Crystal & Space group & Functional & Remark & Pugh's ratio B/G & Longitudinal sound velocity v$_{L}$ [km/s] & Shear-wave speed c$_{s}$ [km/s] & Mean sound speed [km/s] & Debye temperature T$_{D}$ [K] & κ$_{L}$,min [W/m·K] & expt. \\
\hline
La$_{4}$PTe$_{3}$ & Cmmm, orthorhombic & r²SCAN+rVV10 & metallic, and in good metals electrons carry most of the heat & 1.91 & 4.13 & 2.30 & 2.56 & 239 & 0.48 & - \\
Ti$_{2}$VAl & Fm$\bar{3}$m, cubic & r2SCAN & metallic, and in good metals electrons carry most of the heat & 1.93 & 6.72 & 3.72 & 4.14 & 489 & 1.2 & - \\
CsErZnTe$_{3}$ & Cmcm, orthorhombic & r²SCAN+rVV10 & - & 1.53 & 2.74 & 1.62 & 1.79 & 163 & 0.31 & - \\
Ca$_{2}$SnMoO$_{6}$ & P2$_{1}$/c, monoclinic & r2SCAN & - & 2.12 & 7.27 & 3.91 & 4.37 & 565 & 1.6 & - \\
RbMnAs & P4/nmm & r²SCAN+rVV10 & - & 1.52 & 3.39 & 2.01 & 2.23 & 224 & 0.47 & - \\
LaMg3Zn3 & P63/m & r2SCAN & metallic, and in good metals electrons carry most of the heat & 5.32 & 3.54 & 1.37 & 1.56 & 167 & 0.45 & - \\
CuSbTe2 & Pnma & r²SCAN+rVV10 & - & 1.87 & 3.32 & 1.86 & 2.07 & 201 & 0.42 & CuSbTe2 (phase not stated): Debye temperature = 175 K \\
TmFe4Si2 & Pnnm & r2SCAN & metallic, and in good metals electrons carry most of the heat & 1.87 & 5.69 & 3.18 & 3.54 & 438 & 1.2 & - \\
Tl$_{2}$MoBr$_{6}$ & I4/m, tetragonal & r²SCAN+U+rVV10 & - & 3.08 & 2.29 & 1.09 & 1.23 & 117 & 0.26 & - \\
SrPd$_{2}$PtAs & P4/nmm, tetragonal & r2SCAN & metallic, and in good metals electrons carry most of the heat & 2.67 & 4.11 & 2.06 & 2.31 & 255 & 0.63 & - \\
CaLaPd$_{2}$Ga$_{2}$ & P$\bar{3}$m1, trigonal & r2SCAN & metallic, and in good metals electrons carry most of the heat & 3.83 & 3.63 & 1.60 & 1.80 & 191 & 0.48 & - \\
HfCrFeAl & F$\bar{4}$3m, cubic & r2SCAN & - & 1.31 & 5.48 & 3.37 & 3.72 & 452 & 1.1 & - \\
ScRu2RhC & P4/mmm & r2SCAN & metallic, and in good metals electrons carry most of the heat & 1.73 & 6.98 & 3.99 & 4.43 & 556 & 1.5 & - \\
Mg6Cu16Si7-type Ta$_{6}$Ni$_{16}$Ge$_{7}$ & - & r2SCAN & metallic, and in good metals electrons carry most of the heat & 2.21 & 5.62 & 2.99 & 3.34 & 428 & 1.2 & - \\
FePd$_{8}$Al$_{2}$ & C2/m, monoclinic & r2SCAN & metallic, and in good metals electrons carry most of the heat & 3.50 & 4.87 & 2.21 & 2.50 & 305 & 0.87 & - \\
Mn2O(PO4) & Pnma & r²SCAN+U & - & 2.82 & 6.46 & 3.17 & 3.56 & 465 & 1.4 & - \\